With r²SCAN+rVV10, we obtain for a film of trigonal Ca(OH)₂(0001) on α-W(110) (remark: this method missed its lab check) a normal component of the film's electronic dielectric tensor of 2.49.